Calculated properties

At the r2SCAN level, BaCuScSe3 in Cmcm shows a clamped-ion permittivity ε_∞ computed with the r2SCAN functional of 7.71.